Simulation summary

a fit to the RPA's screening (on r²SCAN's bands) gives Ga2GeTe (I-42d) an inverse screening length μ of 1.16 Å⁻¹.
the RPA on formation and cohesion (on r²SCAN's orbitals) gives monoclinic BaBOF3 (P2_1/c) an E_coh (RPA) of 5.54 eV per atom and an ACFDT-RPA formation energy of -3.53 eV per atom.
DFT-r2SCAN predicts that the (102) facet of orthorhombic Ca2In (Pnma) (remark: perhaps lowered by a distortion) has a surface energy σ of 0.7 J/m^2.
DFT-r2SCAN gives hexagonal CaP (P-62m) an incompressibility of 56 GPa.
DFT-PBEsol predicts that Ni5Ir3 (Cmmm) has a net magnetization of 0.0 μ_B/atom.
r²SCAN+U predicts that rhombohedral CoSnF6 (R-3) has a net magnetization of 0.0 μ_B/atom.
DFT-HSE06 gives monoclinic Mn3Ga2O8 (C2/m) a calculated E_g (direct) of 2.52 eV and a calculated band-gap energy (incl. SOC) of 2.25 eV.
DFT-r2SCAN predicts that Mn3FeAl4 (P4/mmm) has a maximum on-site magnetic moment of 3.15 μ_B, a magnetic polarization J of 0.06 T, a Fermi-level spin polarization magnitude of 18 % and a min(E_non-FM) − E_FM of -40 meV per magnetic atom.
Measurements on KFe2S3 (Cmcm) find a density of 3.1 g/cm³ (rasvumite, measured specific gravity). DFT-r2SCAN predicts that orthorhombic KFe2S3 (Cmcm) has a mass per unit volume of 2.97 g/cm³, a decomposition energy (negative if stable) of -32 meV/atom and a cohesive energy of 4.08 eV per atom.
linear response in r²SCAN predicts that rhombohedral ordered Hf0.5Ti0.5N (R-3m) has a λ_ep (r2SCAN) of 0.79.
DFT-r2SCAN predicts that the (110) facet of tetragonal ordered InSb0.5P0.5 (I-42d) has an ionization potential of 5.1 eV.
DFT-r2SCAN gives triclinic PbRuF6 (P-1) a mass per unit volume of 5.66 g/cm³, a decomposition energy (negative if stable) of 14 meV/atom and a cohesive energy of 4.02 eV per atom.
DFT-r2SCAN gives rhombohedral Nb3N2 (R-3c) an elastic shear modulus of 130 GPa and a Young's modulus (Y) of 338 GPa.
DFT-HSE06 gives Li2AgSb (F-43m) a calculated E_g (direct) of 0.84 eV.
r²SCAN+rVV10 gives orthorhombic Li2MgH4 (Pbam) an incompressibility of 37 GPa.
DFT-r2SCAN predicts that TaNbO4 (P21) has a mass per unit volume of 8.00 g/cm³, a decomposition energy (negative if stable) of 47 meV/atom and a cohesive energy of 7.13 eV per atom.